Calculated properties

Calculations on a monoclinic Ta2HfN4(2 0 1) slab (C2/m) with RPBE (remark: on (201), with the saddle 0.01 eV below the gas) yield a DFT-RPBE H2O dissociation barrier starting from the gas-phase molecule of 0.00 eV. With r2SCAN+rVV10, we obtain for AgGa5Se8 (Amm2) a G of 23 GPa and an E-modulus of 58 GPa. With r2SCAN, we obtain for CuBC4N4 (P-43m) a volume of 15.6 Å3/atom. Calculations on tetragonal Sc5Te4 (I4/m) with PBEsol yield a density ρ of 5.20 g/cm³, an energy above the lowest-energy combination of other phases of 75 meV/atom and a D(EF) of 1.09 per eV per atom. With r2SCAN, we obtain for an orthorhombic Tl5Mg7(3 1 2) slab (Cmmm) a γ_surf of 0.44 J/m². With r2SCAN, we obtain for monoclinic ordered In0.5GaAl0.5O3 (P21/m) a magnetic moment of 0.00 μB per atom. With HSE06, we obtain for rhombohedral SnLa3O6 (R-3) a calculated electronic band gap of 3.31 eV. Calculations on the (110) surface of Be2Sn2AsP3 (C2) with r2SCAN+rVV10 yield a γ_surf of 1.16 J/m². With r2SCAN+rVV10, we obtain for rhombohedral Al2SrSb2O7 (R32) a magnetic moment of 0.00 μB per atom. With r2SCAN, we obtain for K2MgMoO2(AsO4)2 (P1) a magnetic moment of 0.00 μB per atom. With HSE06, we obtain for monoclinic V2MgO6 (C2/m) a magnetic moment of 0.00 μB per atom. Calculations on orthorhombic GaHo2Se (Cmcm) with HSE06 (remark: 4f levels left out) yield a calculated electronic band gap of 0.00 eV. Calculations on interstitial S in Zr8C4O (P-4m2) with r2SCAN yield a binding energy Eb of one inserted S atom of 3.21 eV, a relaxation volume of one S interstitial of 10.3 Å³ and a ΔM_tot of the cell on adding one S atom of 0.00 μ_B. Calculations on Gd5Si2BO13 (Pm) with HSE06 yield a calculated electronic band gap of 6.16 eV. Calculations on the (131) surface of YMg4Ga2 (Cmmm) with r2SCAN yield a ΔE_ads of undissociated H2 at the r²SCAN level of -0.19 eV. Calculations on a Cl interstitial defect (Cl_i) in orthorhombic GaTi4N2 (Cmcm) with r2SCAN (remark: with one N atom pushed out of its site, with the framework broken) yield a binding energy Eb of one inserted Cl atom of -2.74 eV. With HSE06, we obtain for monoclinic Ga2S3 (Cc) a calculated smallest direct gap of 2.96 eV. Measurements on it find a band gap of 2.8 eV. With r2SCAN, we obtain for tetragonal Hf4Y16N20F (P-4) (treated as non-magnetic) a volume of 13.9 Å3/atom. With r2SCAN, we obtain for a tetragonal Ag3Mg5(3 0 1) slab (I4/mcm) a γ_surf of 0.98 J/m². Calculations on the (110) surface of Mo9NiSi6 (I-42m) (no spin) with r2SCAN yield a γ_surf of 2.50 J/m². Calculations on a neutral In vacancy in ScInTe2 (R-3m) (In-rich) with r2SCAN yield a ΔEf of -0.26 eV. With r2SCAN+rVV10, we obtain for rhombohedral InAsO3 (R3m) a volume of 15.4 Å3/atom. Calculations on a H interstitial defect (H_i) in monoclinic Pt3Si with r2SCAN yield a binding energy Eb of one inserted H atom of -0.77 eV, a relaxation volume of one H interstitial of 5.6 Å³ and a ΔM_tot of the cell on adding one H atom of 0.00 μ_B. Calculations on monoclinic InCd2CuSe4 (Cm) with r2SCAN+rVV10 yield a density ρ of 5.69 g/cm³, an energy above the lowest-energy combination of other phases of 28 meV/atom and an atomisation energy per atom of 3.13 eV/atom. With r2SCAN, we obtain for a neutral O vacancy in Sr2Zr7O16 (R-3) a change in net magnetic moment per vacancy of 0.00 μ_B. With r2SCAN, we obtain for the neutral Si vacancy (VSi) in orthorhombic Gd3Si2O8Br (Ima2) (under silicon-rich conditions) a ΔEf of 12.50 eV. With r2SCAN, we obtain for the (100) surface of TiRhGe (Pnma) a γ_surf of 2.00 J/m². With r2SCAN+rVV10, we obtain for a cubic Cd6SiTe8(3 3 1) slab (F-43m) a γ_surf of 0.28 J/m². Calculations on monoclinic Co2K6O7 (P21/c) with r2SCAN+U yield a volume of 18.1 Å3/atom. With r2SCAN, we obtain for a triclinic MoZr15O32(2 -1 0) slab (P1) a γ_surf of 1.27 J/m². Calculations on cubic ThLa3N4 (Pm-3m) with r2SCAN yield a bulk modulus B0 of 147 GPa. Calculations on Cu3AsTe4 (I-42m) with PBEsol yield a density ρ of 6.23 g/cm³, an energy above the lowest-energy combination of other phases of 46 meV/atom and a D(EF) of 0.36 per eV per atom.